First-principles data

gaseous InMe, name: methylindium by binary-encounter-Bethe (BEB) theory on Hartree-Fock orbitals with an ωB97M-V threshold (remark: not checked against measurements) → σ_ion (total, electron impact, 50 eV) 7.68 Å², σ_ion (total, electron impact, 70 eV) 7.88 Å², σ_ion (total, electron impact, 100 eV) 7.52 Å², σ_ion (total, electron impact, 200 eV) 5.96 Å², σ_ion (total, electron impact, 500 eV) 3.58 Å², σ_ion (total, electron impact, 1000 eV) 2.21 Å²
gaseous BCl2(NH3), name: amminedichloroboron by binary-encounter-Bethe (BEB) theory on Hartree-Fock orbitals with an ωB97M-V threshold (remark: not checked against measurements) → σ_ion (total, electron impact, 50 eV) 11.3 Å², σ_ion (total, electron impact, 70 eV) 11.8 Å², σ_ion (total, electron impact, 100 eV) 11.2 Å², σ_ion (total, electron impact, 200 eV) 8.68 Å², σ_ion (total, electron impact, 500 eV) 4.98 Å², σ_ion (total, electron impact, 1000 eV) 2.99 Å²